formula & symmetry & case & method & result \\
\hline
MoSSe & P-6m2 & -2.4% uniaxial strain parallel to [1-100] & DFT (LDA) & lowest Γ-point phonon frequency excluding acoustic modes (imaginary reported as negative) 32.14 1/cm \\
PbSi2C3 & P3m1 & - & PET-OMat-S (machine-learned potential) & lowest Γ-point phonon frequency excluding acoustic modes (imaginary reported as negative) 102.6 1/cm \\
wurtzite gallium(III) antimonide & - & +2.4% uniaxial strain parallel to [11-20] & DFT (r2SCAN) & lowest Γ-point phonon frequency excluding acoustic modes (imaginary reported as negative) 39.67 1/cm \\
Co3Nb3Ge2Si & P-62m & - & PET-OMat-S (machine-learned potential) & lowest Γ-point phonon frequency excluding acoustic modes (imaginary reported as negative) 68.08 1/cm \\
InGaS2 & R3m & - & PBEsol+D3 & lowest Γ-point phonon frequency excluding acoustic modes (imaginary reported as negative) 59.13 1/cm \\
HgCdSeTe & P3m1 & under uniaxial strain of -1.5% in the [0001] direction, other dimensions fixed & DFT-PBEsol & lowest Γ-point phonon frequency excluding acoustic modes (imaginary reported as negative) 23.52 1/cm \\
Mg2PCl & R3m & - & PBE+D3 & lowest Γ-point phonon frequency excluding acoustic modes (imaginary reported as negative) 76.28 1/cm \\
ordered Sn0.75Si0.25C & P-43m & - & DFT-PBEsol & lowest Γ-point phonon frequency excluding acoustic modes (imaginary reported as negative) 138.5 1/cm; mean electronic dielectric constant ε∞ 9.266; polarization-averaged long-wavelength refractive index 3.044; ne − no 0.000 \\
Ga3NPAs & Imm2 & - & PET-OMAD-S (machine-learned potential) & lowest Γ-point phonon frequency excluding acoustic modes (imaginary reported as negative) 74.39 1/cm \\
B4N3As & P-6m2 & - & PBE+D3(BJ) & lowest Γ-point phonon frequency excluding acoustic modes (imaginary reported as negative) -537.2 1/cm \\
scheelite-type calcium selenate & - & - & DFT-PBEsol & lowest Γ-point phonon frequency excluding acoustic modes (imaginary reported as negative) 142.8 1/cm \\
copper silver chloride Cu3AgCl4 & P-43m & - & GFN1-xTB (tight binding) & lowest Γ-point phonon frequency excluding acoustic modes (imaginary reported as negative) 58.87 1/cm \\